Simulation summary

Q: What does HSEsol give for BiNi2GaO6 (space group R3) (-1.2% equibiaxial strain in (11-20))?
A: The net magnetic moment μ is 0.20 μB/atom.

Task: estimate the HSE result for SrMgZnF6 (space group P312) (+0.5% equibiaxial strain in (0001)).
Answer: theoretical energy band gap 7.73 eV

Task: estimate the GGA-PBEsol result for YScIn6 (space group P4/mmm).
Answer: cell volume per atom 22.9 Å^3/atom

Task: estimate the GGA-PBEsol result for HgZn4S5 (space group I-4).
Answer: effective mass of electrons 0.14 m₀

Q: What does GGA-PBEsol give for PbIn2O4 (space group Fd-3m)?
A: The bulk modulus B_0 is 127 GPa.

Q: What does GGA-PBEsol give for Cs2MgCdP2 (space group P-4m2)?
A: The cell volume per atom is 28.4 Å^3/atom.

Q: What does r2SCAN+D3(BJ) give for CeHI2 (space group R3m)?
A: The largest atomic spin magnetic moment is 0.936 μB.

Q: What does EAM (force field) give for Ti2Cu3Ag3 (space group Pmm2) (+2.4% equibiaxial strain in (001))?
A: The cell volume per atom is 16.1 Å^3/atom.

Q: What does SevenNet-0 (machine-learned potential) give for In5Ga3Sb8 (space group C2/m)?
A: The cell volume per atom is 27.2 Å^3/atom.

Task: estimate the HSE result for MgCd3S2Se2 (space group Fmm2).
Answer: theoretical direct band gap 2.227 eV

Task: estimate the HSE result for SrSiS3 (space group Pm-3m).
Answer: ΔE_f -0.89 eV atom⁻¹

Task: estimate the AM05 result for Al2GeO2 (space group I4/mmm) (with the lattice vectors of Sc2GeO2).
Answer: average DOS within approximately ±0.2 eV of the Fermi level 0.320 states/eV per atom